Simulation summary

## NaTaO3 [R-3]
HSE06@PBE results
calculated bandgap: 6.51 eV
experimental value: NaTaO3 (perovskite): band gap = 4.0 eV (approximate value)

## Cu4SbAs [P4mm], (001) in-plane biaxial strain of +0.75%
PBE results
mean atomic volume: 15.7 A^3/atom